Computed values

- H$_{3}$OBr, neutral vacant Br site in a sheet, 35-atom supercell, referenced to the pure elements: DFT-LDA (remark: doubtful: it includes the strain energy of another functional's geometry) defect formation enthalpy ΔH$_{f}$ 4.34 eV
- Mo$_{3}$W$_{5}$ (No. 155), neutral N interstitial defect, supercell of 32 atoms, under tungsten-rich conditions: hybrid DFT (HSE06) (remark: doubtful: it includes the strain energy of another functional's geometry) defect formation enthalpy ΔH$_{f}$ 0.47 eV
- MgZn6O7 (Imm2), neutral O vacancy (site 1 of 4), 28-atom cell, from the pure elements: DFT-LDA (remark: doubtful: it includes the strain energy of another functional's geometry) defect formation enthalpy ΔH$_{f}$ 5.13 eV
- Cr$_{2}$ZnBaO$_{8}$ (No. 148), neutral vacant Zn site, 48-atom supercell, referenced to the pure elements: DFT (r2SCAN) defect formation enthalpy ΔH$_{f}$ 7.60 eV
- Cd$_{7}$Se$_{5}$Te$_{2}$ (No. 119), neutral vacant Cd site (site 4 of 4), 28-atom supercell, referenced to the pure elements: r2SCAN+rVV10 (remark: doubtful: it includes the strain energy of another functional's geometry) defect formation enthalpy ΔH$_{f}$ 2.68 eV
- Pt$_{12}$Mn$_{3}$Hf (No. 123), neutral Mn-on-Pt antisite (site 4 of 5), 32-atom supercell, referenced to the pure elements: DFT (PBEsol) defect formation enthalpy ΔH$_{f}$ 0.77 eV
- AuRuNb (No. 63), neutral vacant Nb site, 36-atom supercell, referenced to the pure elements: DFT (r2SCAN) defect formation enthalpy ΔH$_{f}$ 2.72 eV
- CuInAl4O8 (F-43m), neutral Al-on-In antisite, 56-atom cell, from the pure elements: r2SCAN+rVV10 defect formation enthalpy ΔH$_{f}$ -3.54 eV
- Ga$_{2}$B$_{5}$P$_{6}$Sb (No. 160), neutral Ga-on-B antisite (site 1 of 5), 42-atom supercell, referenced to the pure elements: DFT-LDA (remark: doubtful: it includes the strain energy of another functional's geometry) defect formation enthalpy ΔH$_{f}$ -0.52 eV
- InBa$_{3}$Se$_{4}$Cl (No. 140), neutral Li interstitial defect, 36-atom supercell, referenced to the pure elements: DFT (r2SCAN) defect formation enthalpy ΔH$_{f}$ 0.49 eV
- Ir$_{5}$Sc$_{4}$Y (No. 123), neutral Y-on-Sc antisite (8-fold site), 40-atom supercell, referenced to the pure elements: hybrid DFT (HSE06) (remark: doubtful: it includes the strain energy of another functional's geometry) defect formation enthalpy ΔH$_{f}$ 0.90 eV
- HfPTe (C2/m), neutral Te vacancy, 30-atom cell, from the pure elements: DFT (r2SCAN) defect formation enthalpy ΔH$_{f}$ 2.46 eV
- Ti$_{2}$Te (No. 139), neutral vacant Te site, supercell of 27 atoms, under titanium-rich conditions: hybrid DFT (HSE06) (remark: doubtful: it includes the strain energy of another functional's geometry) defect formation enthalpy ΔH$_{f}$ 2.65 eV
- Sn4AsTe2S (P2/m), neutral S-on-Te antisite (site 1 of 2), 32-atom cell, from the pure elements: hybrid DFT (HSE06) (remark: doubtful: it includes the strain energy of another functional's geometry) defect formation enthalpy ΔH$_{f}$ 0.04 eV
- Ir$_{5}$Sc$_{2}$B$_{4}$ (No. 69), neutral vacant Ir site (site 2 of 3), 33-atom supercell, referenced to the pure elements: PET-MAD-S 1.6 (machine-learned potential) defect formation enthalpy ΔH$_{f}$ 1.92 eV
- SnGe$_{6}$Si$_{9}$ (No. 6), neutral H interstitial defect, 32-atom supercell, referenced to the pure elements: DFT-LDA (remark: doubtful: it includes the strain energy of another functional's geometry) defect formation enthalpy ΔH$_{f}$ 1.10 eV